At the DFT-HSE06 level, Cl on O's site next to Sr on Zr's site in monoclinic ZrO2 [P21/c] (in its lowest form at each charge) (remark: not checked against measurements) shows a shift of the defect formation energy on -1.5% hydrostatic volume change, q = -1, Fermi level pinned at the valence band maximum of 291 meV, a shift of the defect formation energy on +1.5% hydrostatic volume change, q = -1, Fermi level pinned at the valence band maximum of -316 meV, an E_form(ε_biax = -2%) − E_form(ε_biax = 0), (001) plane, q = -1, EF = EV of 1126 meV, an E_form(ε_biax = +2%) − E_form(ε_biax = 0), (001) plane, q = -1, EF = EV of -967 meV, a ΔE^f (q = -1, EF = Ev, σ ∥ [100], ε = -1%) of 109 meV and a ΔE^f (q = -1, EF = Ev, σ ∥ [100], ε = +1%) of -122 meV.
At the DFT-HSE06 level, a V_Si center in Si2N2O [Cmc21, #36] (ground-state configuration in each charge state) (remark: not checked against measurements) shows a formation energy change ΔE_form of the defect in charge state 0 for a -1.5% hydrostatic change in cell volume of -136 meV, a formation energy change ΔE_form of the defect in charge state 0 for a +1.5% hydrostatic change in cell volume of 137 meV, an E_form(ε_biax = -2%) − E_form(ε_biax = 0), (001) plane, q = 0 of -695 meV, an E_form(ε_biax = +2%) − E_form(ε_biax = 0), (001) plane, q = 0 of 645 meV, a formation energy change ΔE_form of the defect in charge state 0 (uniaxial stress ∥ [100], -1% strain) of -2 meV and a formation energy change ΔE_form of the defect in charge state 0 (uniaxial stress ∥ [100], +1% strain) of -11 meV.
According to DFT-HSE06, a Li_Al-S_N pair in 2H-AlN (ground-state configuration in each charge state) (remark: not checked against measurements) has a formation energy change ΔE_form of the defect in charge state 0 for a -1.5% hydrostatic change in cell volume of 254 meV, a formation energy change ΔE_form of the defect in charge state 0 for a +1.5% hydrostatic change in cell volume of -257 meV, an E_form(ε_biax = -2%) − E_form(ε_biax = 0), (001) plane, q = 0 of 586 meV, an E_form(ε_biax = +2%) − E_form(ε_biax = 0), (001) plane, q = 0 of -614 meV, a strain-induced shift in formation energy for the lowest-energy defect orientation, uniaxial stress along [100], -1% strain, q = 0 of 101 meV and a strain-induced shift in formation energy for the lowest-energy defect orientation, uniaxial stress along [100], +1% strain, q = 0 of -117 meV.
At the DFT-HSE06 level, a Ba_Hf-Nb_Hf pair in baddeleyite-type HfO2 (ground-state configuration in each charge state) (remark: the supercell may bias an open shell's anisotropy; not checked against measurements) shows a shift of the defect formation energy on -1.5% hydrostatic volume change, q = -2, Fermi level pinned at the valence band maximum of 338 meV, a shift of the defect formation energy on +1.5% hydrostatic volume change, q = -2, Fermi level pinned at the valence band maximum of -338 meV, an E_form(ε_biax = -2%) − E_form(ε_biax = 0), (001) plane, q = -2, EF = EV of 896 meV, an E_form(ε_biax = +2%) − E_form(ε_biax = 0), (001) plane, q = -2, EF = EV of -807 meV, a ΔE^f (q = -2, EF = Ev, σ ∥ [100], ε = -1%) of 183 meV and a ΔE^f (q = -2, EF = Ev, σ ∥ [100], ε = +1%) of -196 meV.
According to DFT-HSE06, C on O's site next to Ga on In's site in bixbyite In2O3 [Ia-3] (in its lowest form at each charge) (remark: the supercell may bias an open shell's anisotropy; not checked against measurements) has a shift of the defect formation energy on -1.5% hydrostatic volume change, q = +3, Fermi level pinned at the valence band maximum of 226 meV, a shift of the defect formation energy on +1.5% hydrostatic volume change, q = +3, Fermi level pinned at the valence band maximum of -248 meV, a formation energy shift for q = +3 at EF = EV under -2% in-plane biaxial strain on (001), energetically preferred orientation of 80 meV, a formation energy shift for q = +3 at EF = EV under +2% in-plane biaxial strain on (001), energetically preferred orientation of -444 meV, a ΔE_form (-1% strain, uniaxial stress ∥ [110], q = +3, EF at VBM, most stable orientation) of -22 meV and a ΔE_form (+1% strain, uniaxial stress ∥ [110], q = +3, EF at VBM, most stable orientation) of -102 meV.
According to DFT-HSE06, a P_C-Ti_Si pair in 4H-SiC (ground-state configuration in each charge state) (remark: not checked against measurements) has a shift of the defect formation energy on -1.5% hydrostatic volume change, q = +1, Fermi level pinned at the valence band maximum of 331 meV, a shift of the defect formation energy on +1.5% hydrostatic volume change, q = +1, Fermi level pinned at the valence band maximum of -322 meV, an E_form(ε_biax = -2%) − E_form(ε_biax = 0), (001) plane, q = +1, EF = EV of 1192 meV, an E_form(ε_biax = +2%) − E_form(ε_biax = 0), (001) plane, q = +1, EF = EV of -954 meV, a ΔE_form (-1% strain, uniaxial stress ∥ [100], q = +1, EF at VBM, most stable orientation) of 279 meV and a ΔE_form (+1% strain, uniaxial stress ∥ [100], q = +1, EF at VBM, most stable orientation) of -180 meV.
According to DFT-HSE06, an In_Si-Se_Si pair in c-Si (ground-state configuration in each charge state) has a formation energy change ΔE_form of the defect in charge state 0 for a -1.5% hydrostatic change in cell volume of 140 meV, a formation energy change ΔE_form of the defect in charge state 0 for a +1.5% hydrostatic change in cell volume of -140 meV, an E_f(ε) − E_f(0) for charge state q = 0, biaxial strain ε = -2% in the (001) plane, most favorable orientation of 191 meV, an E_f(ε) − E_f(0) for charge state q = 0, biaxial strain ε = +2% in the (001) plane, most favorable orientation of -283 meV, a strain-induced shift in formation energy for the lowest-energy defect orientation, uniaxial stress along [110], -1% strain, q = 0 of 32 meV and a strain-induced shift in formation energy for the lowest-energy defect orientation, uniaxial stress along [110], +1% strain, q = 0 of -86 meV.
According to DFT-HSE06, a Pd_Ga center in zinc-blende GaP [F-43m, #216] (ground-state configuration in each charge state) (remark: the spin is unsure; not checked against measurements) has a shift of the defect formation energy on -1.5% hydrostatic volume change, q = -1, Fermi level pinned at the valence band maximum of -11 meV, a shift of the defect formation energy on +1.5% hydrostatic volume change, q = -1, Fermi level pinned at the valence band maximum of 9 meV, a formation energy shift for q = -1 at EF = EV under -2% in-plane biaxial strain on (001), energetically preferred orientation of -212 meV, a formation energy shift for q = -1 at EF = EV under +2% in-plane biaxial strain on (001), energetically preferred orientation of -207 meV, a ΔE_form (-1% strain, uniaxial stress ∥ [110], q = -1, EF at VBM, most stable orientation) of -87 meV and a ΔE_form (+1% strain, uniaxial stress ∥ [110], q = -1, EF at VBM, most stable orientation) of -91 meV.
At the DFT-HSE06 level, N on O's site next to Zr on Si's site in alpha-quartz SiO2 [P3221] (in its lowest form at each charge) (remark: the supercell may bias an open shell's anisotropy; depends on the cell's size; not checked against measurements) shows a shift of the defect formation energy on -1.5% hydrostatic volume change, q = +2, Fermi level pinned at the valence band maximum of -7 meV, a shift of the defect formation energy on +1.5% hydrostatic volume change, q = +2, Fermi level pinned at the valence band maximum of 25 meV, an E_form(ε_biax = -2%) − E_form(ε_biax = 0), (001) plane, q = +2, EF = EV of 106 meV, an E_form(ε_biax = +2%) − E_form(ε_biax = 0), (001) plane, q = +2, EF = EV of -5 meV, a ΔE_form (-1% strain, uniaxial stress ∥ [100], q = +2, EF at VBM, most stable orientation) of -74 meV and a ΔE_form (+1% strain, uniaxial stress ∥ [100], q = +2, EF at VBM, most stable orientation) of -76 meV.
According to DFT-HSE06, a P_In-S_P pair in zinc-blende InP [F-43m, #216] (ground-state configuration in each charge state) has a shift of the defect formation energy on -1.5% hydrostatic volume change, q = +1, Fermi level pinned at the valence band maximum of -41 meV, a shift of the defect formation energy on +1.5% hydrostatic volume change, q = +1, Fermi level pinned at the valence band maximum of 36 meV, a formation energy shift for q = +1 at EF = EV under -2% in-plane biaxial strain on (001), energetically preferred orientation of 1 meV, a formation energy shift for q = +1 at EF = EV under +2% in-plane biaxial strain on (001), energetically preferred orientation of 154 meV, a ΔE_form (-1% strain, uniaxial stress ∥ [110], q = +1, EF at VBM, most stable orientation) of -21 meV and a ΔE_form (+1% strain, uniaxial stress ∥ [110], q = +1, EF at VBM, most stable orientation) of -19 meV.
At the DFT-HSE06 level, Ag on Zn's site next to F on O's site in wurtzite ZnO [P63mc] (in its lowest form at each charge) (remark: not checked against measurements) shows a formation energy change ΔE_form of the defect in charge state 0 for a -1.5% hydrostatic change in cell volume of 152 meV, a formation energy change ΔE_form of the defect in charge state 0 for a +1.5% hydrostatic change in cell volume of -150 meV, an E_form(ε_biax = -2%) − E_form(ε_biax = 0), (001) plane, q = 0 of 178 meV, an E_form(ε_biax = +2%) − E_form(ε_biax = 0), (001) plane, q = 0 of -236 meV, a strain-induced shift in formation energy for the lowest-energy defect orientation, uniaxial stress along [100], -1% strain, q = 0 of 26 meV and a strain-induced shift in formation energy for the lowest-energy defect orientation, uniaxial stress along [100], +1% strain, q = 0 of -35 meV.